First-principles data

With r2SCAN meta-GGA, we obtain for the (001) face of C49 hafnium disilicide (3.6 Å thick film) (remark: doubtful: it includes the strain energy of another functional's geometry) a surface energy per unit area of 1.69 J m⁻².

With DFT (PBEsol), we obtain for Pt_Ru (next to 6 Co and 6 Ru) in Ru₂Ir₅Co₅ in P3m1, No. 156 (16.7% Pt-doped) an a-axis lattice constant of 2.659 Å, a lattice constant c of 24.84 Å, an avg. dopant–NN distance (12 neighbors) of 2.615 Å and a relative change in mean atomic volume of 0.650 %.

Calculations on neutral V_Ge (site 4 of 9) in ordered Ge₀.₉Si₀.₁ in Cm, No. 8 (30-atom supercell) with DFT (PBE) yield an average displacement of first-nearest-neighbor atoms away from the defect site of -0.310 Å and a maximum host-atom displacement of 0.341 Å.

Calculations on germanium(II) selenide (GeSe) in Pnma, No. 62 (biaxially strained by +2% in the (100) plane) with HSE06@PBE yield a calculated widest gap in the density of states around EF of 1.454 eV and a calculated ε(lowest unoccupied) − ε(highest occupied) of 1.454 eV. When unstrained GeSe (orthorhombic, Pnma) is measured, the band gap is 1.16 eV.

Calculations on a (110) film of LiPd2Sn (about 9 Å thick, with Ga for the outermost Sn) with AM05 yield a calculated E_gap of 0.00 eV.

With PBE+D3(BJ), we obtain for an atomically thin sheet of SnSSe in C2/m, No. 12 (number of layers: 1) a formation enthalpy of -0.36 eV/atom.

With rSCAN, we obtain for neutral Nᵢ in boron nitride (BN) in P6̄m2, No. 187 (48-atom supercell) a net spin magnetic moment per cell of 1 μB and a max. atomic spin moment ms of 0.156 μB.

With MACE-MPA-0+D3(BJ) (machine-learned potential), we obtain for neutral V_Bi in half-Heusler yttrium platinum bismuth (24-atom supercell, elemental reference states) a defect formation enthalpy ΔHf of 3.44 eV.